First-principles data

When Al(CH3)ClF* on Al/Ru-terminated RuAl(110) is calculated with rev-vdW-DF2, the zero-point energy change on adsorption is 0.01 eV, the net Bader charge on the adsorbate is -0.16 e, the work function change on adsorption (one adsorbate per 1.01 nm²) is 0.11 eV and the highest harmonic wavenumber of the adsorbate is 3029 cm-1.
We ran rev-vdW-DF2 on CO* on Al/Cu-terminated η2-CuAl(001), Miller indices in the b < c < a setting and found that its zero-point energy change on adsorption is 0.05 eV, its net Bader charge on the adsorbate is -0.43 e, its work function change on adsorption (one adsorbate per 1.23 nm²) is 0.07 eV and its highest harmonic wavenumber of the adsorbate is 1973 cm-1.